{"compound": "alpha-quartz SiO2", "space_group": "P3221", "system": "interstitial H, in the lowest form on its migration path", "method": "DFT (PBEsol)", "remark": "a rival form or path lies close; not checked against measurements", "lowest principal value of the elastic dipole tensor for q = -1, EF = E_VBM (positive = expansive) [eV]": -3.4, "intermediate principal value of the elastic dipole tensor (positive = expansive) for charge state -1, Fermi level at the VBM [eV]": 5.9, "P1 in the -1 charge state for EF = Ev (elastic dipole principal values ordered P1 ≥ P2 ≥ P3, positive for dilatation of the crystal) [eV]": 7.6}
{"compound": "Si", "system": "zinc on a lattice site paired with interstitial oxygen, ground-state configuration in each charge state", "method": "DD-r²SCAN", "remark": "the pair may not be bound", "lowest principal value of the elastic dipole tensor for q = -2, EF = E_VBM (positive = expansive) [eV]": 2.8, "intermediate principal value of the elastic dipole tensor (positive = expansive) for charge state -2, Fermi level at the VBM [eV]": 3.0, "P1 in the -2 charge state for EF = Ev (elastic dipole principal values ordered P1 ≥ P2 ≥ P3, positive for dilatation of the crystal) [eV]": 16.6}
{"compound": "C16 CuAl2", "system": "iridium replacing copper", "method": "RPBE", "remark": "not checked against measurements", "P_min, lowest principal value of the elastic dipole tensor Pij (P > 0 for expansion) [eV]": 1.9, "middle principal value of the elastic dipole tensor Pij (positive = expands the crystal) [eV]": 1.9, "largest eigenvalue of the defect force-dipole tensor (positive when the defect expands the lattice) [eV]": 2.2}
{"compound": "Ge", "system": "cobalt on a lattice site, ground-state configuration in each charge state", "method": "DFT (r2SCAN)", "lowest principal value of the elastic dipole tensor for q = -1, EF = E_VBM (positive = expansive) [eV]": -6.5, "intermediate principal value of the elastic dipole tensor (positive = expansive) for charge state -1, Fermi level at the VBM [eV]": -0.7, "P1 in the -1 charge state for EF = Ev (elastic dipole principal values ordered P1 ≥ P2 ≥ P3, positive for dilatation of the crystal) [eV]": -0.7}
{"compound": "rutile SnO2", "space_group": "P42/mnm", "system": "interstitial O, in its lowest form at each charge", "method": "hybrid DFT (HSE06)", "remark": "not checked against measurements", "lowest principal value of the elastic dipole tensor for q = +2, EF = E_VBM (positive = expansive) [eV]": 6.6, "intermediate principal value of the elastic dipole tensor (positive = expansive) for charge state +2, Fermi level at the VBM [eV]": 10.8, "P1 in the +2 charge state for EF = Ev (elastic dipole principal values ordered P1 ≥ P2 ≥ P3, positive for dilatation of the crystal) [eV]": 13.8}
{"compound": "θ-Al2O3", "system": "nitrogen replacing oxygen paired with a missing aluminum atom, ground-state configuration in each charge state", "method": "DD-r²SCAN", "remark": "the supercell may bias an open shell's anisotropy; not checked against measurements", "lowest principal value of the elastic dipole tensor for q = +1, EF = E_VBM (positive = expansive) [eV]": -3.5, "intermediate principal value of the elastic dipole tensor (positive = expansive) for charge state +1, Fermi level at the VBM [eV]": -1.0, "P1 in the +1 charge state for EF = Ev (elastic dipole principal values ordered P1 ≥ P2 ≥ P3, positive for dilatation of the crystal) [eV]": 13.7}
{"compound": "B20 CoSi", "space_group": "P213, no. 198", "system": "platinum replacing cobalt", "method": "RPBE", "remark": "a doubtful electronic state; not checked against measurements", "P_min, lowest principal value of the elastic dipole tensor Pij (P > 0 for expansion) [eV]": 8.8, "middle principal value of the elastic dipole tensor Pij (positive = expands the crystal) [eV]": 8.8, "largest eigenvalue of the defect force-dipole tensor (positive when the defect expands the lattice) [eV]": 10.6}
{"compound": "4H-SiC", "space_group": "P63mc, no. 186", "system": "interstitial molybdenum, ground-state configuration in each charge state", "method": "DFT (r2SCAN)", "remark": "not checked against measurements", "minimum principal component of the elastic dipole tensor for q = 0 (positive = expansive) [eV]": 7.9, "intermediate principal elastic dipole component, charge 0 (sign convention: positive = expansive) [eV]": 27.4, "maximum eigenvalue of the elastic dipole tensor Pij for q = 0 (positive = expansive) [eV]": 27.4}
{"compound": "GaN", "system": "boron replacing gallium paired with the nitrogen self-interstitial, ground-state configuration in each charge state", "method": "DD-r²SCAN", "remark": "not checked against measurements", "lowest principal value of the elastic dipole tensor for q = +1, EF = E_VBM (positive = expansive) [eV]": -6.6, "intermediate principal value of the elastic dipole tensor (positive = expansive) for charge state +1, Fermi level at the VBM [eV]": -4.0, "P1 in the +1 charge state for EF = Ev (elastic dipole principal values ordered P1 ≥ P2 ≥ P3, positive for dilatation of the crystal) [eV]": 10.2}
{"compound": "monoclinic HfO2", "system": "nitrogen replacing oxygen paired with a missing oxygen atom, ground-state configuration in each charge state", "method": "DD-r²SCAN", "remark": "not checked against measurements", "lowest principal value of the elastic dipole tensor for q = -1, EF = E_VBM (positive = expansive) [eV]": -1.5, "intermediate principal value of the elastic dipole tensor (positive = expansive) for charge state -1, Fermi level at the VBM [eV]": 0.2, "P1 in the -1 charge state for EF = Ev (elastic dipole principal values ordered P1 ≥ P2 ≥ P3, positive for dilatation of the crystal) [eV]": 5.4}
{"compound": "Ru", "system": "germanium–vacancy pair, in the lowest-energy configuration along its migration path", "method": "DFT (PBEsol)", "remark": "a rival form or path lies close; this method missed its lab check", "P_min, lowest principal value of the elastic dipole tensor Pij (P > 0 for expansion) [eV]": -8.5, "middle principal value of the elastic dipole tensor Pij (positive = expands the crystal) [eV]": -7.6, "largest eigenvalue of the defect force-dipole tensor (positive when the defect expands the lattice) [eV]": -4.0}
{"compound": "MgO", "system": "boron replacing magnesium paired with fluorine replacing oxygen, ground-state configuration in each charge state", "method": "hybrid DFT (HSE06)", "remark": "the supercell may bias an open shell's anisotropy; not checked against measurements", "lowest principal value of the elastic dipole tensor for q = +1, EF = E_VBM (positive = expansive) [eV]": -0.6, "intermediate principal value of the elastic dipole tensor (positive = expansive) for charge state +1, Fermi level at the VBM [eV]": 1.0, "P1 in the +1 charge state for EF = Ev (elastic dipole principal values ordered P1 ≥ P2 ≥ P3, positive for dilatation of the crystal) [eV]": 9.1}